Calculated properties

[GGA-PBEsol] AlTaTi2 (Fm-3m, no. 225): elastic Debye temperature = 355.4 K
[M06-SX] Rb2MnI4 (I4/mmm), -2.25% biaxial strain in the (001) plane, other dimensions held: largest spin moment on one atom = 4.556 μB